Calculations on YAl<sub>2</sub> (I4<sub>1</sub>/amd) (compare: structure) with DFT (PBEsol) yield a GGA-PBEsol bandgap E<sub>g</sub> of 0.00 eV. In experiments on YAl2 (Fd-3m), the band gap is 0 eV (a metal, no gap).
Calculations on SrNi<sub>7</sub>Al<sub>8</sub> (R3m) (compare: mixture) with DFT (PBEsol) yield a GGA-PBEsol bandgap E<sub>g</sub> of 0.00 eV.
With DFT (PBEsol), we obtain for BeAl<sub>4</sub>B<sub>2</sub>O<sub>10</sub> (P2<sub>1</sub>/c) (compare: mixture) a GGA-PBEsol bandgap E<sub>g</sub> of 6.29 eV.
Calculations on RhBe (Pm-3m) (compare: elements) with DFT (PBEsol) yield a GGA-PBEsol bandgap E<sub>g</sub> of 0.00 eV.